Calculated properties

compound	space group	system	theory	remark	result
Zn4ScGaO7	P6_3/mmc, no. 194	-	MACE-MPA-0+D3(BJ) (machine-learned potential)	-	shear modulus (Hill average) 52.08 GPa; Young's modulus (Hill average) 140.6 GPa; elastic constant C11 236.3 GPa; elastic constant C12 131.3 GPa; elastic constant C13 102.7 GPa; elastic constant C33 253.5 GPa
MnAl2GeO6	R3, no. 146	-	r²SCAN	-	shear modulus (Hill average) 112.4 GPa; Young's modulus (Hill average) 288.5 GPa; elastic constant C11 414.4 GPa; elastic constant C12 173.3 GPa; elastic constant C13 115.0 GPa; elastic constant C33 373.4 GPa
BaCdBiH	P4/nmm, no. 129	-	PBEsol	doubtful: differences from other cells or methods may come from unequal k-meshes, smearings or other settings	shear modulus (Hill average) 18.03 GPa; Young's modulus (Hill average) 46.37 GPa; elastic constant C44 16.51 GPa
Ru2NiSnSi2	P4/mmm, no. 123	constrained to the Ru2NiGeSi2 lattice	r²SCAN	doubtful: a control may not isolate what it is meant to, or may not be quite as described	shear modulus (Hill average) 93.27 GPa; Young's modulus (Hill average) 254.2 GPa; elastic constant C11 440.8 GPa; elastic constant C12 206.6 GPa; elastic constant C13 257.7 GPa; elastic constant C33 458.8 GPa
Co2SbPO6	Cmcm, no. 63	-	PET-OMat-S (machine-learned potential)	not the ground state	shear modulus (Hill average) 36.86 GPa; Young's modulus (Hill average) 97.17 GPa; Poisson's ratio (Hill average) 0.318; longitudinal speed of sound in a polycrystal 5.367 km/s; transverse speed of sound in a polycrystal 2.772 km/s; elastic Debye temperature 396.1 K
Zn8SeS3Te4	C2	-	Stillinger-Weber (force field)	-	shear modulus (Hill average) 33.99 GPa; Young's modulus (Hill average) 90.21 GPa; Poisson's ratio (Hill average) 0.327; longitudinal speed of sound in a polycrystal 5.083 km/s; transverse speed of sound in a polycrystal 2.577 km/s; elastic Debye temperature 296.1 K
SrB6	Pm-3m, no. 221	-	r²SCAN+D3(BJ)	-	shear modulus (Hill average) 122.2 GPa; Young's modulus (Hill average) 290.7 GPa; elastic constant C11 442.1 GPa; elastic constant C12 12.86 GPa; elastic constant C44 82.31 GPa; Poisson's ratio (Hill average) 0.189
TiTaCo4Ir2	Pmm2, no. 25	-	PBEsol	-	shear modulus (Hill average) 147.6 GPa; Young's modulus (Hill average) 375.3 GPa; Poisson's ratio (Hill average) 0.272; longitudinal speed of sound in a polycrystal 5.762 km/s; transverse speed of sound in a polycrystal 3.226 km/s; elastic Debye temperature 461.5 K